Simulation summary

Within ωB97M-V/C-PCM//B3LYP-D4, Si–O bond cleavage in SiH(OSiH3)2–OSiH3 (hydrogen silsesquioxane cluster model) by HF with H3O⁺ in aqueous solution (3 extra explicit H2O, [preassociated etchant] = 1 M, associative mechanism) (remark: this method missed its lab check; the change with temperature is unreliable) is found to have a log10 of the per-bond transition state theory rate in s⁻¹ at 80 °C with 1 M preformed etchant complex of -1.4.

Within RPBE, Ru at the Σ13 (431)[-111] symmetric tilt grain boundary in bcc Mo (0.99 solute atoms per nm²) (remark: the same calculation in r2SCAN missed its lab check) is found to have a min. E_seg, E(most stable segregation site) − E(most stable site in bulk Mo) of -0.81 eV.

Within transition-state theory on ωB97M-V//r2SCAN+rVV10 (no better than guessing on published processes), the initial uptake of HfCl4 after the inhibitor acetic acid (100 Pa; a full layer wherever it stays) on NH2/NH-terminated a-Si3N4 (4.3 and 4.3 nm⁻², respectively) versus OH-terminated a-SiO2 (4.1 nm⁻²) (partial pressure of the precursor: 10 Pa) (remark: r2SCAN+rVV10 missed its lab check on sticking probabilities; first steps on ideal surfaces, not a film's selectivity; one patch of a glass that a learned potential made; the limits are for a further step that takes 1 s or no time; the slab has a lower form; this approach missed its lab check on selectivity; uptake on Si3N4 may be too high; uptake on SiO2 may be too low) is found to have a lower bound of log10 of the Si3N4-to-SiO2 uptake-rate ratio at 150 °C of 0.0, a lower bound of log10 of the Si3N4-to-SiO2 uptake-rate ratio at 250 °C of 0.0, an upper bound on log10(r_Si3N4/r_SiO2) at 150 °C of 1.8 and an upper bound on log10(r_Si3N4/r_SiO2) at 250 °C of 2.3.

A Ga atom (bonded to 5 O; 2.85 Å from the defect) at interstitial H (charge +1; as a hydroxyl; nearest metals Ga at 2.2 Å, Ga at 2.3 Å, Ga at 2.6 Å, Ga at 2.9 Å and Ga at 2.9 Å) in Ga2O3 with an amorphous structure was studied in r2SCAN meta-GGA (remark: such values missed their lab check; a learned potential made the glass; includes a lasting rearrangement of the glass), where its ⁷¹Ga quadrupolar coupling constant C_Q equals -6.9 MHz and its asymmetry η_Q of the quadrupole coupling tensor equals 0.39.

the SiBr3CH3 adsorbate on (021)-oriented C49 TiSi2 terminated by its Si plane (lattice constants a < c < b) was studied in rev-vdW-DF2 (remark: this method missed its lab check), where its E_ads (negative if bound) equals -0.45 eV and its formation energy ΔE_f with respect to gaseous CH4, SiH4, HBr and H2 equals -2.70 eV.

Boron replacing gallium complexed with boron replacing gallium in α-gallium(III) nitride (charge +1, spin 1/2, about C1 symmetry, nucleus: B with 3 N at 1.52 to 1.53 Å, part of the defect, 2.92 Å from the atom with the most spin) was studied in HSE06 hybrid DFT (remark: in a test radical the isotropic part was over 25% off the all-electron value), where its isotropic ¹¹B hyperfine coupling constant equals -0.28 MHz and its dipolar hyperfine coupling T of ¹¹B (A∥ = a_iso + 2T) equals 0.71 MHz.

Within r2SCAN on PBEsol geometries, Si lattice sites left vacant at random in niobium disilicide in P6222 (Si-site fraction 5%, overall site fraction 3.2/100) is found to have an approximate percentage of the projected density of states at E_F on Nb atoms of 85 % and an approximate percentage of the projected density of states at E_F on Si atoms of 15 %.

Within r2SCAN meta-GGA, an In atom (bonded to 6 O; 3.87 Å from the defect) at an O vacancy (charge 0; the missing O was bonded to 1 In, 1 Ga and 2 Zn; nearest metals In at 1.5 Å, Ga at 1.8 Å, Zn at 2.2 Å, Zn at 2.7 Å and Ga at 3.5 Å) in a-InGaZnO4 (cooling rate 3 K/ps) (remark: such values missed their lab check, which had only other elements; a learned potential made the glass; includes a lasting rearrangement of the glass) is found to have a ¹¹⁵In quadrupolar coupling constant C_Q of -139 MHz and an asymmetry η_Q of the quadrupole coupling tensor of 0.13.

interstitial C near SiO2 on the (0001) and (000-1) faces of 4H-SiC (2.2 Å from the C-face 4H-SiC (000-1) interface (interface 2) into the amorphous SiO2, (2 O + 1 Si) bonded at q = +2, (1 O + 2 Si) bonded at q = -2) was studied in HSE06 hybrid DFT (remark: one site in one model), where its total spin magnetization in charge state 0 equals 0.00 Bohr magnetons, its d_min of the C atom (bond to O, q = 0) equals 1.209 Å and its Q(C) from IAO analysis, charge state 0 equals -0.16 e.

An interstitial cobalt atom in 4H-silicon carbide (4H polytype, charge 0, spin 1/2, about Cs symmetry, nucleus: C with 4 Si at 1.84 to 1.97 Å and 1 Co at 2.03 Å, 2.03 Å from the atom with the most spin) was studied in r2SCAN on HSE06 geometries (remark: this charge is never the stable one; in a test radical the isotropic part was over 25% off the all-electron value), where its ¹³C isotropic hyperfine parameter a_iso equals 6.58 MHz and its dipolar part of the ¹³C hyperfine interaction, (A∥ − A_iso)/2 equals -2.40 MHz.

Within optB88-vdW//rev-vdW-DF2, RuO(acac)(a) → RuO(a) + acac(a) on ruthenium(0001) (acac: acetylacetonate) (remark: this method puts whole depositions too far uphill) is found to have a reaction energy with each species adsorbed separately of 0.11 eV.

an O vacancy with added NH near the interface of amorphous SiO2 on amorphous InGaZnO4 (model 2) (0.4 Å into the amorphous SiO2 from interface 1) was studied in r2SCAN meta-GGA (remark: one site in one model; includes a wider rearrangement of the stack; not checked against measurements), where its E_B vs. free NH radical, positive if bound, constant charge 0 equals 5.00 eV, its BE w.r.t. free NH radical (E_F at amorphous InGaZnO4 VB maximum, positive = bound) equals 3.51 eV, its NH binding energy E_b (vs. free radical, positive = bound, E_F at a-InGaZnO4 midgap) equals 5.00 eV and its energy gained on binding a free NH radical with the Fermi level at the bottom of the amorphous InGaZnO4 conduction band equals 5.00 eV.

Within PBE0-D3(BJ)//ωB97X-D3(BJ), an intermediate of the gas-phase reaction Hf(MeCp)2(CH3)2 + HOSiH2OSiH2OH → Hf(OSiH2OSiH2OH)(MeCp)(CH3)2 + MeCpH (singlet, whose only reacting bonds are the old H-O and the new Hf-O and the new H-C; path: direct proton transfer from the second OH; second reactant: a molecular model of a pair of neighbouring silanols; surface modeled: silica; MeCpH: 1-methylcyclopentadiene) (remark: not checked against measurements) is found to have a ΔH(298 K) relative to separated reactants of -51.6 kJ mol⁻¹.

Within detailed balance with unit sticking on optB88-vdW//rev-vdW-DF2, cyclo[C(CH2CH3)(SiH3)CHCHCHCH]* on Ru/Si-terminated CsCl-type RuSi(110) (remark: the same calculation in rev-vdW-DF2 missed its lab check on binding energies) is found to have a base-10 logarithm of the desorption rate constant in s⁻¹ at 200 °C of -3.1, a base-10 logarithm of the desorption rate constant in s⁻¹ at 300 °C of 0.9 and a base-10 logarithm of the desorption rate constant in s⁻¹ at 400 °C of 3.7.

the reaction AlH3(N(CH3)3)* → AlH3* + N(CH3)3* on Al/Ni-terminated NiAl(110) precovered with 6.4 Cl per nm² (surface cell area 0.94 nm²) was studied in rev-vdW-DF2 (remark: this method missed its lab check on clean surfaces' barriers; the layer rearranges into a higher form than its reference, and a lower one may exist; the search may have missed a lower arrangement of the layer; only an estimate, as no saddle converged), where its activation barrier relative to the adsorbed reactant equals 1.51 eV.

Scandium replacing calcium in fluorite calcium fluoride was studied in HSE06 hybrid DFT (remark: this method missed its lab check on levels), where its ZPL (h⁺ capture at q = 0) equals 7.59 eV, its lattice relaxation energy for hole capture by the 0 charge state equals 1.81 eV, its average phonon energy ⟨ħω⟩ for hole trapping at a defect of charge 0 equals 49 meV, its Huang–Rhys factor (lower bound) for hole capture in the 0 charge state equals 37.2, its classical activation barrier to radiationless hole capture at a centre of charge 0 equals 4.60 eV and its vertical emission energy for radiative hole capture by the 0 state equals 5.77 eV.

Within harmonic transition-state theory on optB88-vdW//rev-vdW-DF2, the reaction RuF* + H* → Ru* + HF* on Al-terminated RuAl(100) (remark: the same calculation in rev-vdW-DF2 missed its lab check on barriers; an earlier saddle may be higher) is found to have a log10 of the site-normalized forward rate constant in s⁻¹ at unit coverages, 200 °C of -2.3, a log10 of the site-normalized forward rate constant in s⁻¹ at unit coverages, 300 °C of 0.4, a log10 of the site-normalized forward rate constant in s⁻¹ at unit coverages, 400 °C of 2.2 and a log10(k_rev/s⁻¹) at 300 °C, per site at unit coverages of 11.0.

the gas-phase reaction Ga(vinyl)Cl2 → GaHCl2 + C2H2 was studied in transition-state theory on CCSD(T)//PBE0-D3(BJ) (remark: not checked against measurements), where its log10 of the HPL rate constant k∞ in s⁻¹ at 200 °C equals -15.1, its log10 of the HPL rate constant k∞ in s⁻¹ at 300 °C equals -10.1 and its log10 of the HPL rate constant k∞ in s⁻¹ at 400 °C equals -6.6.

the scandium–xenon neutral-atom pair in isolation (positive sign corresponds to δ+ on Xe, lowest electronic state obtained) was studied in scalar-relativistic r2SCAN, where its electric dipole moment at an internuclear distance of 0.25 Å equals 0.21 D, its electric dipole moment at an internuclear distance of 0.3 Å equals 0.72 D, its electric dipole moment at an internuclear distance of 0.35 Å equals 0.63 D, its electric dipole moment at an internuclear distance of 0.4 Å equals -2.02 D, its electric dipole moment at an internuclear distance of 0.45 Å equals -1.99 D and its electric dipole moment at an internuclear distance of 0.5 Å equals -1.47 D.

An O atom (bonded to 3 In and 1 Ga at 1.84 to 2.34 Å) in amorphous In-Ga-Zn-O (In:Ga:Zn = 2:2:1) (defect-free, melt-quenched sample 7) was studied in r2SCAN with semicore states (remark: such values missed their lab check; a learned potential made the glass), where its ¹⁷O quadrupole coupling C_Q (eQV_zz/h) equals -2.40 MHz.

SiCl2* dissociation to SiCl* + Cl* on the Ti5Si3(0001) surface exposing both Si and Ti was studied in optB88-vdW//rev-vdW-DF2 (remark: not checked against measurements; the program warned about an electronic state), where its reaction energy with each species adsorbed separately equals -0.82 eV.

The nearest metal to an H on metal at an O vacancy holding one H (charge -1; with two electrons trapped on metals) in amorphous In-Ga-Zn-O (In:Ga:Zn = 2:1:1) was studied in r2SCAN ΔSCF (remark: not checked against measurements; a learned potential made the glass; most sites may ionize in a larger cell; some sites include a lasting rearrangement of the glass; most sites are probably less stable than at charge +1), where its 1-standard-deviation spread of the In 3d XPS chemical shift over the 4 sites at which that atom is indium equals 0.20 eV and its 1-standard-deviation spread of the Zn 2p XPS chemical shift over the 6 sites at which that atom is zinc equals 0.15 eV.

Within r2SCAN on r2SCAN+rVV10 geometries, a C atom (in a molecule with no bond to the surface; bonded to O and W; one of 6 alike) of intact adsorbed W(CO)6 on amorphous SiO2 with 4.1 OH groups/nm² (at a coverage of 0.69/nm²) (remark: one small patch, and a learned potential made the glass; the surface is metastable, as it has a lower form) is found to have a ground-state Bader charge of C of 0.89 e, a Bader charge on C in the core-hole state, including the charge of the hole of 0.35 e, a Bader electrons gained by the adsorbate upon core-hole creation (overestimates the charge transfer) of 0.04 and a peak-to-peak variation of the initial-state carbon 1s shift among like atoms of 0.38 eV.

Within ωB97X-D3(BJ), gaseous Mo(iPrCp)2H2 (name: dihydridobis(isopropylcyclopentadienyl)molybdenum) is found to have an iPrCp-Mo-iPrCp angle of 152 degrees.